{"compound": "B in place of one Si atom 2.5 Å below the Si-terminated tetragonal MoSi2(112) surface", "method": "r²SCAN+rVV10 on rescaled rev-vdW-DF2 geometries", "remark": "the same calculation in rev-vdW-DF2 missed its lab check on pure metals", "substitution energy E_sub with BH3 gas minus 3/2 H2 as the B reservoir and solid Si as the Si reservoir [eV]": 0.13, "E_seg (vs. equivalent site 4.4 Å deep, negative when this site is preferred) [eV]": -0.74}